DFT results

| Compound | Symmetry | System | Method | Calculated band gap [eV] | experiment |
|---|---|---|---|---|---|
| Cs2NiRhS4 | P2/c | -3% uniaxial strain along [010], other dimensions held | r²SCAN+rVV10 | 0.00 | - |
| MoAu2 | Cmcm | - | PBEsol+DMFT | 0.00 | - |
| Ti3Nb2V2N7 | R3m | at 10 GPa | LAK | 0.00 | - |
| Sc<sub>2</sub>Zn<sub>2</sub>O<sub>5</sub> | P-3m1 | - | HSE06 hybrid DFT | 4.12 | - |
| VSn<sub>4</sub>Te<sub>10</sub> | P-3m1 | - | TASK | 0.00 | - |
| SrPtGe<sub>3</sub> | I4mm | -3% equibiaxial strain in (001) | r2SCAN meta-GGA | 0.00 | unstrained SrPtGe3 (BaNiSn3 type, I4mm): band gap 0 eV (a metal, no gap) |
| Ag<sub>7</sub>Cd | Fm-3m | - | N12-SX | 0.00 | - |
| MnNi<sub>3</sub> | Pmmn | - | mTASK | 0.00 | MnNi3 (ordered fcc, Pm-3m): band gap 0 eV (metallic, no gap) |